[PBE+U] tetragonal ordered Hf₀.₅Ti₀.₅O₂ (space group I4₁/a, #88) (remark: doubtful: it includes the strain energy of another functional's geometry): energy of mixing from HfO2 and TiO2 in the P42/nmc structure = -62.46 meV/atom